Calculated properties

ωB97M-V//r2SCAN+rVV10 gives the reaction GaCl3(g) → GaCl2* + Cl* (dissociative adsorption; GaCl2 goes to the Sb atom and Cl to the In atom) at two bonded surface atoms (bare In and bare Sb) on clean InSb(110) (1.80 nm² cell) (remark: not checked against measurements) an adsorption energy before reaction (negative if bound) of -2.06 eV and a reaction energy (from the separated reactants to the product) of -1.69 eV.
r2SCAN+rVV10 on rescaled rev-vdW-DF2 geometries gives inward diffusion of P at the Si-terminated NbSi2(10-12) surface (1.0 P atoms/nm², from its most stable site on the surface to that up to 2.15 Å deep) (remark: not checked against measurements; the saddle leads to a state with a displaced host atom) an overall barrier (without zero-point energy) of 3.81 eV.
DD-PBE0 on HSE06 geometries predicts that a substitutional Ge dopant adjacent to a substitutional N dopant in cubic diamond (carbon) (charge 0, spin 1/2, about Cs symmetry, nucleus: C with 4 C at 1.53 to 1.55 Å, 2.34 Å from the atom with the most spin, mean of 2 alike) has an isotropic ¹³C hyperfine coupling a of 40.2 MHz, an axial ¹³C hyperfine coupling b (A∥ = a + 2b) of 3.32 MHz and a net spin on the atom (in its Voronoi cell) of 0.032 electrons.
r2SCAN gives a Zn atom (with a share of the trapped electrons; neighbours O at 1.94, 1.95 and 2.07 Å; nearest metal Zn at 2.42 Å; 4.34 Å from the defect) at interstitial H (charge -1; as a hydroxyl; nearest metals Zn at 2.4 Å, Zn at 2.4 Å, In at 2.6 Å, Zn at 2.7 Å and In at 2.9 Å) in amorphous In-Zn oxide (In:Zn = 1:5) (remark: such values missed their lab check; a learned potential made the glass; it may ionize in a larger cell; metals trap two of the electrons, and in HSE06 such forms are almost never as stable as charge +1) a quadrupole coupling C_Q of ⁶⁷Zn of -22.2 MHz and a field-gradient asymmetry η of 0.37.
PBEsol predicts that the band of the bend of CH bonded to two C and Ru (the 5th highest in wavenumber of 6 such; 2 modes per cell) at the reacting site after the step RuCp2 → Ru(C5H5)* + C5H5* on bare Cu(111) (0.9 nm² cell) (remark: such values missed their lab check in r2SCAN+rVV10; the product may have lower forms) has a harmonic wavenumber (intensity-weighted mean) of 853 cm-1.
r2SCAN+rVV10 predicts that the band of the rock of CH3 bonded to N (mixed with the antisymmetric N-C stretch of CH3 bonded to N; the 2nd highest in wavenumber of 3 such; one mode per cell) at the reacting site before the step O-Hf(C5H5)(NMe2)(OH)* + H2O → O-Hf(C5H5)(OH)2* + HNMe2 (earlier: HfCp(NMe2)3 binds at O-H and loses NMe2 as HNMe2, then H2O replaces the grafted group's NMe2 with OH, releasing HNMe2) on (101) surface of α-cristobalite SiO₂ with 4.9 Q³ silanols/nm² (1.6 nm² cell) has a share of the named motion in the band of 72 %.
HSE06+D3(BJ) gives an O dangling bond (backed by one Si) near the interface of amorphous SiO2 on monolayer MoS2 (1.1 Å into the amorphous SiO2 from interface 1) (remark: one site in one model; shallow levels aren't counted; includes a wider rearrangement of the stack; a charge that is stable in HSE06 wasn't tried in r2SCAN; the defect moves or rebonds away from this site) a stable charge with the Fermi level at the VBM of monolayer MoS2 of 1 e and a stable charge with the Fermi level at the CBM of monolayer MoS2 of -1 e.
DD-PBE0 on HSE06 geometries predicts that vanadium on the In site in bixbyite indium sesquioxide (charge +1, spin 1/2, on the In site with 6 O at a mean 2.19 Å, about C2 symmetry, nucleus: In with 6 O at 2.11 to 2.26 Å, 3.83 Å from the atom with the most spin, mean of 2 alike) (remark: the isotropic part lacks core polarization) has an isotropic ¹¹⁵In hyperfine coupling a of 18.1 MHz and an axial ¹¹⁵In hyperfine coupling b (A∥ = a + 2b) of 0.56 MHz.
HSE06 (partly with r2SCAN force constants) + T-matrix and Boltzmann transport gives As at an interstitial site in GaN (gallium(III) nitride) (charge +3, no free-carrier scattering, 1e20 defects/cm³) (remark: the same calculation in r2SCAN missed its lab check on dopants that give free carriers; the defect's scattering is probably a little low) a lattice thermal conductivity at 300 K (perpendicular to c) of 89.0 W/(m K) and a lattice thermal conductivity at 300 K (along c) of 76.8 W/(m K).
r2SCAN+rVV10 gives Hf₀.₅Zr₀.₅O₂ in the tetragonal P42/nmc phase with 6.25% magnesium and 12.5% niobium substitution on the cation sublattice (stress-free, one quasi-random Hf13Zr13Nb4Mg2O64 cell) (remark: the tetragonal cell is distorted, and is tetragonal only on average) a mean Born effective charge of Nb of 6.23 e, a mean Born effective charge of Hf of 5.32 e, a mean Born effective charge of Zr of 5.38 e, a mean Born effective charge of Mg of 2.34 e and a mean Born effective charge of O of -2.64 e.
r2SCAN+rVV10 with HSE06 band edges predicts that O on the S site in Ge₄SeS₃ (space group No. 2) (an ordered alloy, on the 2i site with 3 Ge neighbours at a mean 2.43 Å) (remark: a charge may not be stable) has a transition level above valence band (0/-2) of 1.46 eV and a transition level below conduction band (0/-2) of 0.16 eV.
rev-vdW-DF2 gives the band of the O-H stretch of OH bonded to Al (the higher in wavenumber of 2 such; one mode per cell) at the reacting site before the step O-H* + HfCl4 → O-HfCl3* + HCl on amorphous Al₂O₃ surface carrying 7.2 × 10¹⁴ OH/cm² (1.1 nm² cell) (remark: one small patch, and a learned potential made the glass; other bonds also changed, which the equation doesn't show) a mean length of the stretching bonds of 0.966 Å.